{"formula": "MgO3Pt", "sg": "R-3", "case": "temperature: 300", "xc": "r²SCAN", "lattice thermal conductivity along c at 300 K by the Boltzmann equation in r2SCAN [W/(m K)]": 13.75}